Compound & Space group & Case & Theory & Remark & Result \\
\hline
TiRuRh2 & P4/mmm & - & r2SCAN meta-GGA & - & crystallographic density D$_x$ 10.55 g/cm^3; average nearest-neighbour interatomic distance 2.701 Å; unit-cell edge length a 3.827 Å; c 3.811 Å; average distance from the Rh site to its 12 nearest neighbors 2.702 Å \\
MgInAlSe4 & I-4 & +1.5% biaxial strain in the (110) plane & DFT (PBEsol) & - & energy relative to the unstrained structure 2.216 meV per atom; half-trace of the in-plane stress tensor (compression negative) 0.883 GPa \\
magnesium hafnium oxide Mg$_2$HfO$_4$ & #55 & - & DFT (PBEsol) & - & lowest optical phonon frequency at Γ (imaginary shown as negative) 82.15 cm^-1 \\
yttrium lutetium silver oxide Y$_3$LuAg$_2$O$_4$ & #38 & - & MACE-MPA-0 (machine-learned potential) & - & bulk modulus B$_0$ 71 GPa \\
nickel tin phosphide NiSnP & #216 & - & SOGGA11 & - & near-Fermi-level density of states (DOS, window half-width ≈ 0.2 eV) 0.720 states/eV per atom; average Fermi velocity 4.760 10⁵ m/s \\
elpasolite CLLC & #225 & - & SCAN & doubtful: it includes the strain energy of another functional's geometry & formation energy per atom -2.49 eV/atom \\
Sc2AsSe & R-3m & - & DFT (PBEsol) & - & formation energy per atom -1.60 eV/atom \\
Sr2GeO4 & Ama2 & - & SevenNet-l3i5 (machine-learned potential) & - & V/N 16.1 Å^3/atom \\